Computed values

Q: What does r2SCAN+rVV10 give for a free-standing HfO₂ slab (parent phase: non-polar orthorhombic Pbcn, orientation: (001), cation layers: 4) (indexed on a 4.9 × 5.7 × 5.2 Å cell, bare) (remark: not checked against measurements; the k-mesh can miss a band edge)?
A: The ionisation energy (mean of both faces) is 6.89 eV, the electron affinity (mean of both faces) is 2.84 eV and the computed band gap (counting any surface states) is 4.0 eV.

Q: What does r2SCAN+rVV10 give for the etch step (*O)SiF3 + HF(g) + H2O(g) → *OH + H2O(g) + SiF4(g) (HF breaking the last Si-O back bond, with H2O as the proton's relay; once the site has reacted with 2 HF) on amorphous SiO₂ with a surface OH concentration of 4.1 × 10¹⁴ cm⁻² (at a site where one Si atom starts bonded to F at 1.56, F at 1.57, F at 1.57, O at 1.60 Å, 1.45 nm² cell) (remark: one patch of a glass that a learned potential made; one site of one small amorphous model; the surface is metastable, as it has a lower form)?
A: The length of the new O-H bond in the product is 0.97 Å.

Task: estimate the rev-vdW-DF2 result for the reaction Cu(dmap)2* → Cu(dmap)* + dmap* on Cu(111) (dmap: 1-dimethylamino-2-propoxide) (remark: the saddle has no imaginary mode on a rigid slab).
Answer: Cu-O distance in the transition state (breaking bond) 2.57 Å, net Bader charge on the adsorbate in the transition state -0.61 e and zero-point correction to the forward barrier 0.00 eV

Task: estimate the PBEsol at r2SCAN's lattice result for Si on Ga's site next to Zn on Ga's site in InGaZnO4 (P2/m) (Ga and Zn ordered in rows, charge 0, C1 symmetry).
Answer: mean distance from Si to 4 O neighbours (for the defect's Si) 1.674 Å